DFT results

Task: estimate the r²SCAN result for Mg6HfS8(100) in Fm-3m, #225.
Answer: surface energy 0.52 J/m2